According to RPBE//rev-vdW-DF2, the reaction RhCp(CO)2* + O* → RhCp(CO)* + CO2* on Rh(111) precovered with 5.1 O per nm² (in-plane cell area 1.57 nm²) (remark: the barrier may be too high, as the path starts above the reactants' lowest state; the clean surface's cell may differ in width) has a transition-state destabilisation relative to the clean surface, both energies referenced to the gas (positive = less stable) of 1.22 eV.
At the rev-vdW-DF2 level, the dissociation of adsorbed N₂H₄ into adsorbed NH₂NH and H on (CH₃)₃CN-precovered Mo(110) (1.7 (CH₃)₃CN per nm²) (in-plane cell area 1.75 nm²) (remark: this method missed its lab check on clean surfaces' barriers; the clean surface's cell may differ in width) shows a transition-state destabilisation relative to the clean surface, both energies referenced to the gas (positive = less stable) of 0.03 eV.
According to optB88-vdW//rev-vdW-DF2, the reaction Ru(tmm)(CO)3* → Ru(CO)3* + tmm* on Ru(0001) precovered with 3.8 NH per nm² (1.59 nm² cell, tmm: trimethylenemethane) (remark: the same calculation in rev-vdW-DF2 missed its lab check on clean surfaces' barriers; the barrier may be too high, as the path starts above the reactants' lowest state; DFT didn't follow the whole path; the clean surface's value is doubtful) has a transition-state destabilisation relative to the clean surface, both energies referenced to the gas (positive = less stable) of 0.89 eV.
According to rev-vdW-DF2, the conversion of surface-bound H₂ to 2 H adatoms on the Ir(111) facet with an EtCp surface density of 1.2 per nm² (in-plane cell area 1.61 nm²) (remark: this method missed its lab check on clean surfaces' barriers; the saddle is mainly another motion than the bond's breaking; the clean surface's cell may differ in width; the clean surface's value is doubtful) has a transition-state destabilisation relative to the clean surface, both energies referenced to the gas (positive = less stable) of 0.04 eV.
According to r²SCAN+rVV10//rev-vdW-DF2, the reaction MoCl5* + Si* → MoCl4* + SiCl* on Si-terminated tetragonal MoSi2(112) precovered with 16.9 Si per nm² (in-plane cell area 1.24 nm²) (remark: the same calculation in rev-vdW-DF2 missed its lab check on clean surfaces' barriers; the layer has a lower arrangement that the search missed; the surface itself rearranges; the layer rearranges into a lower form than its reference) has a transition-state destabilisation relative to the clean surface, both energies referenced to the gas (positive = less stable) of 0.25 eV.